Simulation summary

crystal, symmetry, functional, result
monoclinic Na₂NiAsO₇C, "P2₁/m, No. 11", DFT-HSE06, calculated Eg (direct) 1.77 eV
trigonal FeCeI₆, "P3̄1m, No. 162", r²SCAN+U+rVV10, calculated Eg (direct) 0.75 eV; calculated band-gap energy (incl. SOC) 0.69 eV
LiCoN, Pnma, DFT-HSE06, calculated Eg (direct) 1.23 eV
trigonal VKTeO₆, "P3̄1c, No. 163", DFT-HSE06, calculated Eg (direct) 3.19 eV; calculated band-gap energy (incl. SOC) 3.02 eV; calculated smallest same-k valence-to-conduction gap with SOC 3.18 eV
EuBi2O4Br, P4/mmm, DFT-HSE06, calculated Eg (direct) 2.23 eV
C18H14N4OS, P21, DFT-HSE06, calculated Eg (direct) 3.45 eV; calculated band-gap energy (incl. SOC) 3.44 eV
triclinic Ta₄InBi₃O₁₆, "P1, No. 1", DFT-r2SCAN, calculated Eg (direct) 3.50 eV; calculated band-gap energy (incl. SOC) 3.11 eV
orthorhombic MgCaSrSbAs, "Cmc2₁, No. 36", DFT-HSE06, calculated Eg (direct) 1.57 eV; calculated band-gap energy (incl. SOC) 1.11 eV; calculated smallest same-k valence-to-conduction gap with SOC 1.48 eV